{"formula": "trigonal Sn3Pb3C4Ge2", "sg": "P3m1, trigonal", "case": "at p = 1 GPa", "xc": "DFT-PBEsol", "mean atomic volume [A^3/atom]": 20.7}
{"formula": "orthorhombic LiNaAl2Se4", "sg": "Pmm2, orthorhombic", "xc": "PET-OMAD-S (machine-learned potential)", "mean atomic volume [A^3/atom]": 24.6}
{"formula": "rhombohedral Cd5Hg2Te7", "sg": "R3m, rhombohedral", "case": "-1.5% (0001) biaxial strain", "xc": "DFT-r2SCAN", "strain perpendicular to the (0001) plane [%]": 1.235}
{"formula": "triclinic C28H15N5", "sg": "P-1, triclinic", "case": "at p = 2 GPa", "xc": "r2SCAN+D3(BJ)", "remark": "doubtful: the cell isn't fully relaxed", "DOS within ~0.4 eV of E_F [states/eV per atom]": 0.091}
{"formula": "tetragonal HoCoC", "sg": "P42/mmc, tetragonal", "case": "at p = 2.5 GPa", "xc": "DFT-r2SCAN", "magnetization M [Bohr magnetons per atom]": 1.56}
{"formula": "triclinic C2H6N10O2", "sg": "P-1, triclinic", "case": "at p = 4.5 GPa", "xc": "GLLB-SC", "m_e* [m_0]": 2.87}
{"formula": "orthorhombic Ga5P2AsSb2", "sg": "Imm2, orthorhombic", "xc": "DFT-r2SCAN", "m_h* (harmonic average over directions) [m_0]": 0.117, "shear modulus (VRH average) [GPa]": 44.74, "isotropic Young's modulus in the Voigt–Reuss–Hill (VRH) scheme [GPa]": 110.2, "VRH Poisson's ratio": 0.231, "theoretical Vickers hardness (H_v, empirical model) [GPa]": 6.756}
{"formula": "trigonal Co4In3Sn2Sb", "sg": "P3m1, trigonal", "xc": "PET-OMat-S (machine-learned potential)", "mean atomic volume [A^3/atom]": 19.0}
{"formula": "trigonal ZrNbSe2Te2", "sg": "P3m1, trigonal", "xc": "DFT-HSE06", "calculated energy gap [eV]": 0.00}
{"formula": "hexagonal BaCaSbH", "sg": "P63mc, hexagonal", "xc": "PBEsol+D3", "ΔE_f [eV atom⁻¹]": -0.82}
{"formula": "CoPd2", "sg": "Immm", "case": "spins 90° spiral", "xc": "DFT-PBEsol", "remark": "doubtful", "E − E(parallel-spin start) [meV per Co atom]": 61.63}
{"formula": "rhombohedral Bi2Sb2STe5", "sg": "R3m, rhombohedral", "xc": "PET-OMat-S+D3(BJ) (machine-learned potential)", "shear modulus (VRH average) [GPa]": 16.50, "isotropic Young's modulus in the Voigt–Reuss–Hill (VRH) scheme [GPa]": 42.60, "stiffness matrix element C11 [GPa]": 63.40, "stiffness matrix element C12 [GPa]": 21.37, "stiffness matrix element C13 [GPa]": 25.46, "stiffness matrix element C33 [GPa]": 39.72}
{"formula": "tetragonal Hf2SiPTe2", "sg": "P-4m2, tetragonal", "xc": "MS1", "DOS within ~0.2 eV of E_F [states/eV per atom]": 0.214}
{"formula": "orthorhombic ordered MgP0.5As1.5", "sg": "Cmc21, orthorhombic", "xc": "DFT-r2SCAN", "mean atomic volume [A^3/atom]": 24.3}
{"formula": "orthorhombic AgRu2Al3In", "sg": "Amm2, orthorhombic", "xc": "r2SCAN+SOC", "DOS within ~0.4 eV of E_F [states/eV per atom]": 0.369}
{"formula": "triclinic C12H4At4Se2S4", "sg": "P-1, triclinic", "xc": "r2SCAN+rVV10", "calculated energy gap [eV]": 0.00}